Formula  Symmetry  Functional  Mean interband ε2 from 800 to 2500 nm
Hf<sub>2</sub>ZrNiPt<sub>2</sub>Al<sub>3</sub>  Amm2  DFT-r2SCAN  27
Mg<sub>4</sub>Au  I4/m  DFT-r2SCAN  62
ordered CaMg<sub>0.8</sub>Zn<sub>0.2</sub>  P4/mmm  DFT-r2SCAN  8.5
ScNb<sub>4</sub>Ru<sub>5</sub>  P4/mmm  DFT-r2SCAN  39
Pt<sub>2</sub>SnGe<sub>2</sub>  C2/m  DFT-r2SCAN  27
Sc<sub>6</sub>GeAs<sub>3</sub>P<sub>2</sub>  C2/m  DFT-r2SCAN  19
Pd<sub>6</sub>PtGe<sub>2</sub>  R-3m  DFT-r2SCAN  44
Zr<sub>2</sub>Rh<sub>2</sub>Sn  P4/mbm  DFT-r2SCAN  48